{"formula": "Ga3Al2P4Bi", "sg": "R3m", "xc": "DFT (PBEsol)", "elastic constant C33 [GPa]": 127.6, "elastic constant C44 [GPa]": 24.68, "Poisson's ratio (Hill average)": 0.309, "longitudinal speed of sound in a polycrystal [km/s]": 4.974, "transverse speed of sound in a polycrystal [km/s]": 2.615, "elastic Debye temperature [K]": 309.9}
{"formula": "Ti3Ru4Cu", "sg": "R-3m", "xc": "DFT (PBEsol)", "elastic constant C33 [GPa]": 385.3, "elastic constant C44 [GPa]": 91.16, "Poisson's ratio (Hill average)": 0.320, "longitudinal speed of sound in a polycrystal [km/s]": 6.228, "transverse speed of sound in a polycrystal [km/s]": 3.208, "elastic Debye temperature [K]": 447.1}
{"formula": "ordered Ba0.25Sr0.75Al2", "sg": "P3m1", "xc": "DFT (PBEsol)", "elastic constant C33 [GPa]": 81.42, "elastic constant C44 [GPa]": 29.91, "Poisson's ratio (Hill average)": 0.220, "longitudinal speed of sound in a polycrystal [km/s]": 5.112, "transverse speed of sound in a polycrystal [km/s]": 3.065, "elastic Debye temperature [K]": 352.3}
{"formula": "BaSrZn2In2", "sg": "P-3m1", "xc": "HSE06 hybrid DFT", "elastic constant C33 [GPa]": 48.67, "elastic constant C44 [GPa]": 19.44, "Poisson's ratio (Hill average)": 0.216, "longitudinal speed of sound in a polycrystal [km/s]": 3.469, "transverse speed of sound in a polycrystal [km/s]": 2.087, "elastic Debye temperature [K]": 222.6}